DFT results

According to MS1, CsAuSe2 (P4/mbm) has an electron band mass of 0.57 m_e.
According to PBEsol, NaLiB2C2 (P-6m2) (2/2 superlattice) has an electron band mass of 0.28 m_e.
At the r2SCAN level, KYbSe2 (P63/mmc) shows an electron band mass of 0.52 m_e.
At the HLE17 level, Sr4AgAuO4F2 (C2/m) shows an electron band mass of 1.01 m_e.
At the PBEsol level, Mg2Cd4S4TeSe (Cm) shows an electron band mass of 0.12 m_e.
At the PBEsol level, Ba2Ca2SeSTe2 (Pm) (1/1 superlattice) (remark: doubtful) shows an electron band mass of 0.37 m_e.
At the r2SCAN level, Al2Si2SbP (Pm) (1/1 superlattice) shows an electron band mass of 0.29 m_e.
According to TM, ZrTiSe2H2Br2 (R3m) (1/1 superlattice) has an electron band mass of 1.58 m_e.
At the SCAN level, Y2CSe (R3m) shows an electron band mass of 0.29 m_e.
At the TASK level, NaSrSb (F-43m) shows an electron band mass of 0.66 m_e.
According to r2SCAN, ReAlSi (P4/nmm) (remark: doubtful) has an electron band mass of 0.49 m_e.
At the BLYP+U level, MgZnS2 (P3m1) (2 + 2 superlattice) shows an electron band mass of 0.21 m_e.
According to BEEF-vdW, LiBaCaCuO4 (Pmm2) (2/2 superlattice) has an electron band mass of 1.33 m_e.
At the vdW-DF2 level, MgYCuP2 (P3m1) shows an electron band mass of 0.54 m_e.
At the vdW-DF-C09 level, Pb2HfZrO6 (Amm2) (2/2 superlattice) shows an electron band mass of 0.34 m_e.
At the SCAN level, NaCuMnTe2 (P3m1) (remark: doubtful) shows an electron band mass of 2.06 m_e.
At the PBEsol level, Cu2InAlS2TeSe (P1) (2 + 2 superlattice) shows an electron band mass of 0.10 m_e.
At the mTASK level, AgAuGa2S4 (I-4) (1/1 superlattice) shows an electron band mass of 0.18 m_e.
According to TASK, CuAgP2N4 (P2221) (2/2 superlattice) has an electron band mass of 0.46 m_e.
At the PBEsol+D3(BJ) level, ordered ZnSe0.5S0.5 (P-4m2) (1/1 superlattice) shows an electron band mass of 0.14 m_e.
According to r2SCAN, KRbCu2C4 (P4/mmm) (1/1 superlattice) (remark: doubtful) has an electron band mass of 0.60 m_e.
At the GLLB-SC level, CdHgMg4S2Te3Se (Cm) (1/1 superlattice) shows an electron band mass of 0.16 m_e.
At the PBEsol level, Cs3Rb3TeSe5 (P31m) (1/1 superlattice) shows an electron band mass of 0.25 m_e.
According to r2SCAN, Li2TaNbFe2Sn2 (Pmn21) (2/2 superlattice) (remark: doubtful) has an electron band mass of 0.46 m_e.
At the r2SCAN level, TiSiO4 (I41md) shows an electron band mass of 2.23 m_e.
According to LDA, Ba2LiCuAs2 (C2/m) (1/1 superlattice) has an electron band mass of 0.22 m_e.
At the PBEsol level, Li2Nb2FeRuPb2 (P-4m2) (1/1 superlattice) (remark: doubtful) shows an electron band mass of 0.43 m_e.
At the LDA level, tetragonal BaTiO3 (P4mm) shows an electron band mass of 0.57 m_e. Measurements on BaTiO3 (P4mm) find an electron mass of 6.5 m_e (n-type).
At the optB88-vdW level, Li3AgH4Se2S2 (P1) (1/1 superlattice) shows an electron band mass of 0.39 m_e.
At the r2SCAN level, InS (Pnnm) shows an electron band mass of 0.36 m_e. In the lab, InS (Pnnm) shows an electron mass of 0.4 m_e (orthorhombic).
At the r2SCAN level, LiCaCl3 (R3c) (remark: doubtful) shows an electron band mass of 1.64 m_e.
According to HSE06, delafossite CuGaO2 (R-3m) has an electron band mass of 0.46 m_e.